Simulation summary

Calculations on W3Ru4Ti (I4/mmm, no. 139) with r2SCAN meta-GGA yield a second-order elastic constant C33 of 425.2 GPa, a second-order elastic constant C44 of 106.5 GPa, a Poisson's ratio (Voigt–Reuss–Hill average) of 0.338, a polycrystalline longitudinal sound velocity of 5.534 km/s, a transverse elastic wave velocity in the polycrystal of 2.739 km/s and a Debye temperature from elastic wave velocities of 373.0 K.

With SevenNet-0 (machine-learned potential), we obtain for LaNd2SnO (P4/mmm, no. 123) an arithmetic mean of the Voigt and Reuss shear moduli of 17.26 GPa, a VRH Young's modulus of 48.02 GPa, a second-order elastic constant C11 of 115.4 GPa, a second-order elastic constant C12 of 56.54 GPa, a second-order elastic constant C13 of 53.03 GPa and a second-order elastic constant C33 of 108.3 GPa.

With DFT (PBEsol), we obtain for Ir2InB (Cmcm) (+1% uniaxial strain along [010], other dimensions held) an energy relative to the unstrained structure of 1.449 meV per atom and a tension-positive uniaxial stress of 3.491 GPa.

Calculations on KBe4As3 (P4/mmm) with HSE06 hybrid DFT yield a formation enthalpy of -0.35 eV per atom.